First-principles data

hydroxylated hexagonal La2O3(0001) (10.0 OH/nm²), surface O atom (bonded to H and 2 La, and to Hf of the adsorbate; level with the adsorbate-free surface's top heavy atom) beside the adsorbed product of the step O-Hf(NMe2)3* + H2O → O-Hf(NMe2)2(OH)* + HNMe2 (earlier: Hf(NMe2)4 binds at O-H and loses NMe2 as HNMe2), coverage 0.83 per nm²
functional: r²SCAN+rVV10
remark: one of several forms of this termination; the surface is metastable, as it has a lower form; the product may have lower forms
oxygen–hydrogen bond length: 0.96 Å
smallest bond length d(O–La): 2.55 Å
length of the longest oxygen–lanthanum bond: 2.57 Å
O–Hf(ads) bond length: 2.21 Å

amorphous phase of In-Ga-Zn-O with 10:1:1 cation stoichiometry, H atom (of a hydroxyl; nearest O at 0.966 and 2.52 Å; its O has In at 2.14 Å (which has 5 O), In at 2.17 Å (6 O)) at interstitial H (charge +1; as a hydroxyl; nearest metals In at 2.8 Å, Zn at 2.8 Å, In at 2.9 Å, Ga at 3.4 Å and In at 3.7 Å)
functional: HSE06 on r²SCAN geometries
remark: such values missed their lab check, which had only other elements; a learned potential made the glass; includes a lasting rearrangement of the glass
²H quadrupole coupling constant C_Q: 0.301 MHz
quadrupolar asymmetry parameter ηQ: 0.07

AlSb (F-43m) with Zn on 6.25% of the Al sites (1.1×10²¹ cm⁻³), periodic array of neutral dopants, at the undoped r2SCAN+rVV10 lattice, no spin-orbit coupling
functional: HSE06 on r²SCAN geometries
remark: this method missed its lab check
m_opt (pristine host, rigid-band model, equal hole density): 0.437 mₑ
unscreened plasma energy of the undoped host in the rigid-band approximation at the same hole concentration: 1.84 eV

anatase titanium dioxide (I41/amd), Mn_{Ti}, charge +1, spin 2, about Cs symmetry, nucleus: Ti with 6 O at 1.91 to 1.99 Å, 3.0 Å from the atom with the most spin
functional: HSE
remark: not checked against measurements; a lower, rearranged state exists; a state with opposed spins is lower; the ground state is unsure
CQ(⁴⁷Ti): -5.37 MHz
electric field gradient asymmetry parameter: 0.26